First-principles data

According to rSCAN, CdNiPbRh [#216] (remark: doubtful: it includes the strain energy of another functional's geometry) has a heat of formation of 0.05 eV/atom.
According to SevenNet-l3i5 (machine-learned potential), Ag<sub>2</sub>In<sub>2</sub>S<sub>3</sub>Se [#5] (+0.5% biaxial strain in the (001) plane) has a minimum optical phonon frequency ω<sub>min</sub> at the Γ point (imaginary modes negative) of 34.14 cm-1.
According to PBEsol+U, F<sub>6</sub>FeLa [#225] has a maximum atom-resolved spin moment of 4.522 μB.
According to r2SCAN, N<sub>2</sub>OScTa [#26] has a ρ<sub>calc</sub> of 7.434 g/cm^3, a mean nearest-neighbour (NN) spacing of 2.003 Å, a lattice parameter along the a axis of 3.812 Å, a unit cell dimension b of 5.566 Å, a c of 5.683 Å and a mean Sc-site bond distance (CN = 6) of 2.309 Å.
According to LDA, F<sub>6</sub>Rb<sub>2</sub>Se [#225] has a mean atomic volume of 15.2 Å³ per atom.
At the r2SCAN level, NbPdS<sub>4</sub>Se<sub>2</sub>Ta [#8] shows a DOS near E<sub>F</sub> (about ±0.4 eV) of 0.152 states/eV per atom.
According to mBEEF, Cu<sub>3</sub>NZn [#221] has a mean atomic volume of 12.0 Å³ per atom.
According to PBEsol, half-Heusler AsCoZr (+2.4% biaxial strain in the (001) plane, other dimensions held) has a strain-induced change in total energy of 21.25 meV atom⁻¹ and a direction-averaged in-plane stress σ<sub>ip</sub> (positive for tension) of 8.460 GPa.
At the SOGGA level, ZrRhPdAu [Pmmm] (+1.6% uniaxial strain along [010], other dimensions held) shows a calculated bandgap of 0.00 eV.
According to HSE06, ZrSi4C5 [I-4] has a C33 of 330.9 GPa, a C44 of 141.0 GPa, a ν<sub>H</sub> of 0.273, a longitudinal acoustic velocity (polycrystalline average) of 9.612 km s⁻¹, a transverse acoustic velocity v<sub>T</sub> in polycrystalline form of 5.371 km s⁻¹ and a θ<sub>D</sub> from elastic constants of 792.5 K.
According to DD-PBE0, MgCd2HgSSe3 [Pm] has a calculated bandgap of 1.50 eV.
At the PBEsol level, GaIn<sub>3</sub>S<sub>3</sub>Te [#6] (+1% biaxial strain in the (001) plane) shows a calculated smallest direct gap of 1.179 eV.
At the HSE06 level, AsLi<sub>4</sub>P<sub>3</sub>Zn<sub>4</sub> [#8] shows a mean atomic volume of 15.6 Å³ per atom.
At the rSCAN level, HfS<sub>3</sub>Se<sub>3</sub>Sn<sub>2</sub> [#156] shows an electron band mass of 0.45 m0.
According to PBEsol+DMFT, VSi5C6 [P3m1] has a maximum PM-phase persistent d-shell moment of 0.341 μB, a largest unscreened (instantaneous) d-shell local moment of 1.708 μB and a quasiparticle mass enhancement factor m*/m<sub>b</sub> of 1.248.
At the HSE06 level, Cu<sub>8</sub>OSe<sub>3</sub> [#216] shows a calculated bandgap of 2.45 eV.